crystal & space group & system & theory & Seebeck coefficient S at T = 300 K and doping concentration 1e+18 cm⁻³ [μV K⁻¹] & Seebeck coefficient S at T = 300 K and doping concentration 1e+19 cm⁻³ [μV K⁻¹] & Seebeck coefficient S at T = 300 K and doping concentration 1e+20 cm⁻³ [μV K⁻¹] & Seebeck coefficient S at T = 300 K and doping concentration 1e+21 cm⁻³ [μV K⁻¹] \\
\hline
Zn2GeF6 & P-31m & electrons & r2SCAN with spin–orbit coupling & -438 & -245 & -88 & -22 \\